Calculated properties

PBE gives Ge2 Si1 Sn1 (space group R3m) an energy of formation of 0.1 eV/atom. PBE gives Al2 Nb1 O8 Ta1 (space group P2) an energy of formation of -2.9 eV/atom. PBE gives Sr2LaNbO6 (space group P4/mmm) an energy of formation of -2.7 eV/atom. r2SCAN predicts that Bi4O3S3 (space group P2/m) has an energy of formation of -0.6 eV/atom.